Computed values

Compound & Symmetry & System & Method & Remark & Result \\
\hline
Ta8 Ti1(100) slab & I4/mmm & 19.6 Å slab & HSE06 & - & N(E) within ~0.2 eV of EF 1.048 states/eV per atom \\
Ca2 Ga3 Ni2 & C2/m & - & GAM & - & N(E) within ~0.2 eV of EF 0.469 states/eV per atom \\
Heusler ScCu2Ga(110) slab & Fm-3m & 4.3 Å slab & HISS & - & N(E) within ~0.2 eV of EF 0.299 states/eV per atom \\
Bi2 La3 Se1 & - & film with its surfaces parallel to the (10-10) planes, thickness: approx. 12 Å, indexing: ordered cell, substitution: Mo for outermost Bi & PBEsol & - & N(E) within ~0.2 eV of EF 0.814 states/eV per atom; spin polarization ratio near the Fermi energy -10.78 %; largest local spin magnetic moment μ_spin 0.586 Bohr magnetons \\
Al2 Cu1 Ir1 Ru2 & P4/mmm & - & HSE06 & - & N(E) within ~0.2 eV of EF 0.557 states/eV per atom \\
AuIn & P63/mmc & (10-10) surface, 7.4 Å film & PBEsol & doubtful & N(E) within ~0.2 eV of EF 0.467 states/eV per atom \\
Mg1 Pd1 Rh1 Zn1(110) slab & F-43m & 4.3 Å slab & PBEsol & - & N(E) within ~0.2 eV of EF 0.594 states/eV per atom \\
Mo1 V3(001) slab & Cmcm & 6.4 Å slab & r2SCAN+D3(BJ) & - & N(E) within ~0.2 eV of EF 1.145 states/eV per atom \\
Nb5 Se4(001) slab & I4/m & 3.4 Å slab & MS0 & - & N(E) within ~0.2 eV of EF 0.553 states/eV per atom \\
Cu1 Pd8 & - & film with its surfaces parallel to the (110) planes, around 12 Å thick, {100} surface in the parent cubic setting, substitutional Au on the outermost Pd sites & r2SCAN & - & N(E) within ~0.2 eV of EF 1.014 states/eV per atom \\
In1 Lu2 Ni2 & P4/mbm & - & optPBE-vdW & doubtful & N(E) within ~0.2 eV of EF 0.628 states/eV per atom \\
Ba2Ca3Ag2 & C2/m & (110) surface, 12.6 Å film & MS0 & - & N(E) within ~0.2 eV of EF 0.940 states/eV per atom \\
SiTe (silicon monotelluride) & R-3m & two-dimensional structure, 2 monolayers & r2SCAN-L & - & N(E) within ~0.2 eV of EF 0.132 states/eV per atom \\
quaternary Heusler TiFeCoSn & - & - & r2SCAN+rVV10 & doubtful & N(E) within ~0.2 eV of EF 0.875 states/eV per atom; mean Fermi speed 2.146 10⁵ m/s; spin polarization ratio near the Fermi energy -36.45 %; largest local spin magnetic moment μ_spin 1.685 Bohr magnetons \\
Ta1 Te8 V3 & R-3m & two-dimensional structure, 1 ML & TM & - & N(E) within ~0.2 eV of EF 0.595 states/eV per atom; spin polarization ratio near the Fermi energy 46.48 %; largest local spin magnetic moment μ_spin 1.390 Bohr magnetons \\
S3 Ti1 V1 & P2_1/m & - & WC & - & N(E) within ~0.2 eV of EF 0.583 states/eV per atom \\
Ce1 Sn1 & P6_3/mmc & - & r2SCAN & doubtful & N(E) within ~0.2 eV of EF 4.620 states/eV per atom \\
HfZrBiSb & - & (11-20) film, about 10 Å thick & optB88-vdW & - & N(E) within ~0.2 eV of EF 0.669 states/eV per atom \\
Bi2 Ca1 Rh1(100) slab & P4/nmm & 9.0 Å slab & OFR2 & - & N(E) within ~0.2 eV of EF 0.336 states/eV per atom \\
Cu2 Ni1 Sn4(001) slab & C2/m & 10.3 Å slab & BEEF-vdW & - & N(E) within ~0.2 eV of EF 0.385 states/eV per atom \\
Au2 Ni1 Zn2(001) slab & C2/m & 5.3 Å slab & PBEsol & - & N(E) within ~0.2 eV of EF 0.456 states/eV per atom \\
Nb1 Pd3 Zn2(110) slab & P4/mmm & 4.0 Å slab & HSEsol & - & N(E) within ~0.2 eV of EF 0.522 states/eV per atom \\
Cu5 La4 Y1(110) slab & P4/mmm & 10.0 Å slab & r2SCAN+SOC & - & N(E) within ~0.2 eV of EF 0.917 states/eV per atom \\
Au5Cu4Ga2 & C2/m & (100) surface, 8.6 Å film & PBEsol & - & N(E) within ~0.2 eV of EF 0.308 states/eV per atom \\